First-principles data

MoOBr4 adsorbed on the Si-terminated Mo3Si(110) surface
functional: r2SCAN+rVV10//rev-vdW-DF2
remark: the same calculation in rev-vdW-DF2 missed its lab check on binding energies
harmonic-oscillator adsorption free energy at 10 Pa, 200 °C: -2.57 eV
harmonic-oscillator adsorption free energy at 10 Pa, 300 °C: -2.28 eV
harmonic-oscillator adsorption free energy at 10 Pa, 400 °C: -2.00 eV

a-InGaZnO4 (low density, 4.75 g/cc), Ga atom (bonded to 5 O; to 4 O without the defect; 2.10 Å from the defect) at an O vacancy (charge +2; the missing O was bonded to 1 In, 1 Ga and 1 Zn; nearest metals Ga at 2.1 Å, In at 2.5 Å, Zn at 2.5 Å, In at 3.3 Å and Ga at 3.4 Å)
functional: HSE06 on r2SCAN geometries
remark: such values missed their lab check; a learned potential made the glass
⁷¹Ga NMR quadrupolar coupling parameter C_Q: -19.6 MHz